Computed values

Task: estimate the HSE06 result for the (11-20) facet of yttrium carbide (Y3C2) [P-3m1] (5.4 Å film).
Answer: work function 2.55 eV

Task: estimate the r2SCAN result for the (11-20) facet of tantalum niobium vanadium nitride (Ta2NbVN4) [P-6m2] (7.2 Å film) (remark: doubtful).
Answer: work function 4.23 eV

Task: estimate the r2SCAN+D3(BJ) result for a free-standing 2D crystal of zirconium niobium selenide (ZrNbSe4) [P2/m] (1 layer) (remark: doubtful).
Answer: work function 5.17 eV

Q: What does PBEsol+SOC give for the (110) facet of Hf2MnRh intermetallic [Fm-3m] (4.5 Å film)?
A: The work function is 4.10 eV.

Q: What does r2SCAN give for the (100) facet of Ca4Zn3In intermetallic [I4/mmm] (5.2 Å film)?
A: The work function is 2.99 eV.

Q: What does PBEsol give for the (10-11) surface of Pt2PdIn4 [R-3m] (7.2 Å film)?
A: The work function is 4.27 eV.

Q: What does rev-vdW-DF2 give for the Rh5Ge2Si (100) surface [Pbam] (10.7 Å film)?
A: The work function is 4.78 eV.

Q: What does PBEsol give for the (0001) facet of In2Au2Sn intermetallic [P-3m1] (12.8 Å film) (remark: doubtful)?
A: The work function is 4.05 eV.

Task: estimate the HSE06 result for the (100) facet of Nb5Sn intermetallic [Cmmm] (9.2 Å film).
Answer: work function 4.69 eV

Task: estimate the PBEsol result for a (100) slab of Au3Ag8 intermetallic (about 9 Å thick ({510} on the underlying cubic axes), with Cu for the outermost Ag).
Answer: work function 4.52 eV

Task: estimate the HSE06 result for the (100) facet of Ta10W intermetallic [C2/m] (11.7 Å film).
Answer: work function 3.57 eV

Q: What does HLE17 give for the (11-20) facet of vanadium hafnium tantalum carbide (VHf2TaC4) [R-3m] (6.3 Å film)?
A: The work function is 4.17 eV.

Task: estimate the HSE06 result for the (010) facet of Au5Ag4In2 intermetallic [Pbam] (9.3 Å film).
Answer: work function 4.46 eV

Q: What does HISS give for a (110) slab of BaPdGa intermetallic (about 10 Å thick (on the ordered crystal's own axes), with La for the outermost Ba)?
A: The work function is 2.68 eV.

Q: What does HSE06 give for the (110) facet of La3Pd intermetallic [Cmcm] (3.7 Å film)?
A: The work function is 2.59 eV.

Task: estimate the r2SCAN+rVV10 result for the (001) surface of Sc2BiO [P4/nmm] (8.3 Å film).
Answer: work function 3.21 eV